First-principles data

Task: estimate the r2SCAN meta-GGA result for Pb$_2$V$_2$O$_5$(SeO$_3$)$_2$ (space group P$\bar{1}$, triclinic).
Answer: mean Bader charge (Pb) 1.54 e, mean Bader charge (V) 2.29 e, mean Bader charge (Se) 2.09 e and mean Bader charge (O) -1.08 e

Q: What does r2SCAN meta-GGA give for Fe$_2$PdPt$_3$ (space group Fddd, orthorhombic)?
A: The mean Bader basin volume (Fe) is 10.2 Å³, the mean Bader basin volume (Pd) is 14.2 Å³ and the mean Bader basin volume (Pt) is 17.3 Å³.

Task: estimate the r²SCAN+rVV10 shifted to the HSE06 gap result for BaSr$_2$As$_4$ (space group Fdd2, orthorhombic).
Answer: theoretical onset above band gap 0.20 eV, onset of direct absorption at 10 per μm 1.73 eV, direct absorption at 589 nm 31 per μm and efficiency of an ideal solar cell 0.5 μm thick by direct absorption 26.9 %

Task: estimate the r²SCAN+rVV10 result for CuP$_4$Se$_3$I (space group Cmce, orthorhombic).
Answer: mean Bader charge (Cu) 0.38 e, mean Bader charge (P) 0.18 e, mean Bader charge (Se) -0.22 e and mean Bader charge (I) -0.42 e

Task: estimate the r2SCAN meta-GGA result for Sr4Ru2O9 (space group P321).
Answer: elastic constant (C11) 170 GPa, elastic constant (C12) 69.4 GPa, elastic constant (C13) 63.4 GPa, elastic constant (C33) 131 GPa, elastic constant (C44) 50.0 GPa and elastic constant (C14) 0.0 GPa

Task: estimate the r²SCAN shifted to the HSE06 gap result for Pr3ReO7 (space group Cmcm).
Answer: refractive index at 589 nm (along a) 1.85, refractive index at 589 nm (along b) 2.04 and refractive index at 589 nm (along c) 2.47

Task: estimate the r2SCAN meta-GGA result for W2CuYO8 (space group P-1).
Answer: mean Bader basin volume (Y) 12.8 Å³, mean Bader basin volume (Cu) 13.8 Å³, mean Bader basin volume (W) 9.2 Å³ and mean Bader basin volume (O) 13.7 Å³

Q: What does r2SCAN meta-GGA give for Ta$_2$Ir$_2$Au (space group P4/mbm, tetragonal)?
A: The states at the Fermi level is 0.55 per eV per atom.

Task: estimate the r2SCAN meta-GGA result for Sc$_4$Rh$_2$Ag (space group R$\bar{3}$m, rhombohedral).
Answer: field gradient Vzz (Rh) 0.90 ×10²¹ V/m², field gradient's asymmetry (Rh) 0.00, field gradient Vzz (Ag) -0.46 ×10²¹ V/m² and field gradient's asymmetry (Ag) 0.00

Task: estimate the HSE06 hybrid DFT result for KNiRhF6 (space group Imma).
Answer: theoretical band gap 3.67 eV

Q: What does r2SCAN meta-GGA give for Heusler Co$_2$HfSn?
A: The states at the Fermi level per eV per atom of its element (Co 3d) is 0.13, the states at the Fermi level per eV per atom of its element (Hf 5d) is 0.29, the states at the Fermi level per eV per atom of its element (Sn 5s) is 0.006 and the states at the Fermi level per eV per atom of its element (Sn 5p) is 0.096.

Q: What does r2SCAN meta-GGA give for GdFe$_2$B$_2$ (space group I4/mmm, tetragonal)?
A: The shear modulus is 77.0 GPa, the Young's modulus is 195 GPa, the Poisson ratio is 0.27, the density is 7.85 g/cm³, the hydrostatic bulk modulus is 134 GPa and the universal anisotropy index is 2.5.

Task: estimate the r²SCAN+rVV10 result for NaSn(HPO$_4$)F (space group Pnma, orthorhombic).
Answer: electron mass (along b) 0.73 m_e, electron mass (along a) 0.92 m_e and electron mass (along c) 4.2 m_e

Task: estimate the r2SCAN meta-GGA result for CaGa$_7$ (space group C2/m, monoclinic).
Answer: colour CIELAB (L*) 90, colour CIELAB (a*) -1, colour CIELAB (b*) 0.00 and colour CIELAB (C*) 1

Task: estimate the HSE06 hybrid DFT result for C$_{15}$H$_{10}$Cl$_2$N$_2$O$_2$ (space group P$\bar{1}$, triclinic).
Answer: theoretical band gap 2.80 eV

Q: What does r2SCAN meta-GGA give for Ca$_2$AuGa$_3$ (space group Fmmm, orthorhombic)?
A: The resistivity times mean free path along worst axis is 22.2 ×10⁻¹⁶ Ω m².